Calculated properties

## cubic SrGeBr6 (Fm-3m, No. 225)
PET-MAD-S 1.6 (machine-learned potential) results
E_form: -1.14 eV atom⁻¹

## monoclinic Zr2PtNiSi4 (Pm, No. 6)
PBEsol results
E_form: -0.58 eV atom⁻¹

## orthorhombic NiPtSi2 (Pmc21, No. 26)
SevenNet-l3i5 (machine-learned potential) results
E_form: -0.60 eV atom⁻¹

## YWN3 (P21/m)
MS2 results
remark: doubtful: it includes the strain energy of another functional's geometry
E_form: -1.01 eV atom⁻¹